Calculated properties

crystal; case; functional; band gap in PBEsol [eV]
hexagonal CsNiF3; compare: structure; DFT (PBEsol); 1.31